Computed values

Within r2SCAN+rVV10, a (-201)-oriented freestanding β-Ga2O3 (C2/m) film 6 cation layers thick (orientation referred to a 12.2 Å × 3.0 Å × 5.8 Å cell, 2×1 periodic cell, after adsorption of 1 NH3 per 45 Å² on each face) (remark: the same calculation in HSE06 missed its lab check; sensitive to the arrangement of H; the k-mesh can miss a band edge) is found to have an ionisation potential from the bulk valence band maximum at the higher-vacuum-level face of 5.41 eV and an E_vac − E_VBM(bulk) on the side with the lower vacuum level of 5.37 eV.